* CdBi₃N (space group No. 221): DFT (r2SCAN) formation energy per atom 0.62 eV/atom
* BaCaSr₂Au₈ (space group No. 12): r²SCAN+D3(BJ)-ATM formation energy per atom -0.76 eV/atom
* Ba₄As₂ClBr (space group No. 10): r²SCAN+rVV10+SOC formation energy per atom -2.00 eV/atom
* Mg2Cd2S3Se (space group Cm): DFT (PBEsol) formation energy per atom -0.99 eV/atom